First-principles data

crystal; symmetry; system; functional; result
YHTe; P-6m2; -; r2SCAN; "shear modulus 55 GPa; Young's modulus 131 GPa"
B1 Ge1 La1 O5; P3121, #152; -; r2SCAN+U ΔSCF, scaled to measurement; estimated energy of Ce³⁺'s lowest 4f-5d absorption 4.44 eV
Hf3CSb; Cmcm; (100) surface; BEEF-vdW, on RPBE's structures; adsorption energy of OH by BEEF-vdW -2.71 eV
B1 Cu2 Ga1 Se4; I-4, #82; -; r2SCAN; "density 5.64 g/cm³; energy above competing phases 37 meV/atom; cohesive energy 3.73 eV/atom"
Cu1 Ga1 S1 Te1; I212121, #24; (101) surface; r2SCAN; surface energy 0.34 J/m²
Mg16 O1 S7 Se8; I-42m, #121; -; r2SCANh; computed band gap 3.54 eV
Mg5 O6 V1; C2/m, #12; -; r2SCAN+U (on a learned potential's structures, which DFT didn't relax again where its forces were small, with any size correction from that potential's own relaxations); migration barrier for interstitial Cu along the easiest path 0.152 eV
Ga1 N2 Sc1; Pna21, #33; (100) surface; r2SCAN; surface energy 1.57 J/m²
Cu24Al5; I-43m; (100) surface; r2SCAN; work function 4.68 eV
Br3 In1 Mg1; Pnma, #62; -; r2SCAN; net moment 0.00 μB per atom
N4 Ti3 Zr1; R-3m, #166; -; r2SCAN; "density 5.97 g/cm³; energy above competing phases 47 meV/atom; cohesive energy 6.75 eV/atom; states at Fermi level 0.40 per eV per atom"
Ga1 Pd1 Sc1; Pnma, #62; -; r2SCAN; net moment 0.00 μB per atom
Ba1 Ni1 O2; Cmcm, #63; point defect Cl_i; r2SCAN; "volume that one added Cl atom takes up 28.9 Å³; change of the cell's net moment with one Cl atom added 1 μB"
Ho1 Ni1 Sb2; P4/nmm, #129; -; r2SCAN; volume 21.9 Å³ per atom
Ag5 Al1 Mg2; Pbam, #55; -; LDA; net moment 0.00 μB per atom
Cs1 Dy1 O3 Zn1; Cmcm, #63; (130) surface; r2SCAN; surface energy 0.50 J/m²